r2SCAN run on As diffusion along the Σ5 (310)[001] symmetric tilt grain boundary in fcc Rh (remark: this method missed its lab check) finished: Em of the substitutional As–Rh vacancy pair along [001] = 1.21 eV, Em of the substitutional As–Rh vacancy pair along [1-30] = 1.16 eV